Ba2Cu2PaSe5 (space group C2/m) was studied in r2SCAN+rVV10, where its electron density-of-states effective mass equals 0.66 m_0, its Nc at room temperature equals 1.3e+19 cm^-3, its splitting between the lowest CB and the next like-spin CB equals 0.45 eV, its hole effective mass mp* equals 28 m_0, its m*_DOS,h equals 18 m_0 and its hole effective density of states (Nv) at room temperature equals 1.9e+21 cm^-3.
Within r2SCAN+U, NaMnF3 (space group Pnma, orthorhombic) is found to have a Vzz(Na) of -0.80 ×10²¹ V/m², an EFG asymmetry (Na) of 0.62, a magnitude of the Na quadrupole coupling constant of 2.01 MHz, a maximum sodium nuclear quadrupole resonance (NQR) frequency of 1.07 MHz, a Vzz(Mn) of 1.15 ×10²¹ V/m² and an EFG asymmetry (Mn) of 0.14.
Within r²SCAN, CaPtIn3 (space group I4mm, tetragonal) is found to have a V/N of 24 Å^3/atom.
CsTlNpSe3 (space group P21/m, monoclinic) was studied in r2SCAN+rVV10, where its electron density-of-states effective mass equals 12 m_0, its Nc at room temperature equals 1.1e+21 cm^-3, its splitting between the lowest CB and the next like-spin CB equals 0.00 eV, its hole effective mass mp* equals 2.5 m_0, its m*_DOS,h equals 1.7 m_0 and its hole effective density of states (Nv) at room temperature equals 5.6e+19 cm^-3.
Within r2SCAN+rVV10, Rb3Au3Sb2 (space group R-3m, rhombohedral) is found to have a single-crystal elastic constant C11 of 33.8 GPa, a single-crystal elastic constant C12 of 13.1 GPa, a single-crystal elastic constant C13 of 15.9 GPa, a single-crystal elastic constant C33 of 48.4 GPa, a single-crystal elastic constant C44 of 10.7 GPa and a single-crystal elastic constant C14 of -5.7 GPa.
Within r²SCAN, LaIr6Ge4 (space group P-6m2, hexagonal) is found to have a Vzz(La) of -7.24 ×10²¹ V/m², an EFG asymmetry (La) of 0.00, a magnitude of the La quadrupole coupling constant of 36.1 MHz and a maximum lanthanum nuclear quadrupole resonance (NQR) frequency of 7.73 MHz.
Within r²SCAN, Na6PoO6 (space group R-3, rhombohedral) is found to have an electron effective mass in the ab plane of 0.52 m_0 and an electron effective mass along the c axis of 0.44 m_0.
Within r²SCAN, Ca2Pt3ZnGe4 (space group P-4m2, tetragonal) is found to have a real part of the relative permittivity at 633 nm of -7.3 and an ε″(633 nm) of 13.